We ran r2SCAN+U on the TiV₂O₄(110) surface [Fd3̄m] and found that its surface energy γ is 1.81 J m⁻².